Simulation summary

## BN (P-6m2), +3% biaxial strain in the (0001) plane
GFN1-xTB (tight binding) results
remark: doubtful
hole effective mass (harmonic mean over directions): 1.985 mₑ